Formula  Symmetry  Method  Remark  Result
Mg<sub>3</sub>Zn<sub>2</sub>Se<sub>2</sub>Te<sub>3</sub>  R3m  LDA+U  -  hole mass (harmonic mean over directions) 0.320 m_e
Zn<sub>2</sub>SnSiO<sub>6</sub>  R3  DFT-r2SCAN  -  hole mass (harmonic mean over directions) 2.430 m_e
CsAlC<sub>2</sub>S<sub>6</sub>  R-3  DFT-r2SCAN  -  hole mass (harmonic mean over directions) 1.706 m_e; highest zone-centre vibration of the computed cell 903.6 cm⁻¹
Cs<sub>2</sub>Li<sub>3</sub>H<sub>5</sub>  C2/m  r2SCAN+D4  -  hole mass (harmonic mean over directions) 1.024 m_e
FeScF<sub>6</sub>  R-3  DFT-PBEsol  doubtful  hole mass (harmonic mean over directions) 1.658 m_e
ScSeCl  Pmmn  AK13  doubtful  hole mass (harmonic mean over directions) 0.760 m_e
SrPdF6  Fm-3m  DFT-r2SCAN  doubtful  hole mass (harmonic mean over directions) 5.843 m_e
Li3Lu2ScTe6  P-31m  AM05  -  hole mass (harmonic mean over directions) 0.270 m_e; energy of mixing from LiLuTe2 and LiScTe2 in the P-3m1 structure 2.230 meV/atom